DFT results

GGA-PBEsol gives indium suboxide (space group Pn3̄m, no. 224) a D_calc of 6.478 g/cm3, a mean nearest-neighbor separation of 2.170 angstrom, a lattice constant a of 5.012 angstrom and a ⟨dNN⟩ (In site, 2-fold coordination) of 2.170 angstrom. In experiments on In2O (phase not stated), the density is 6.99 g/cm³.
GGA-PBEsol gives Pb2SnTiO6 (space group P4/mmm) (at 3 GPa) a volume of 12.6 Å³/atom.
PET-OMat-S (machine-learned potential) gives As₂GdY (space group R3̄m, no. 166) (remark: without LO-TO splitting) a highest Γ-point phonon frequency of 181 cm^-1.
GGA-PBE gives lanthanum scandate (space group P3m1, no. 156) (remark: doubtful) a hole eff. mass (directional harmonic avg.) of 1.918 m_e.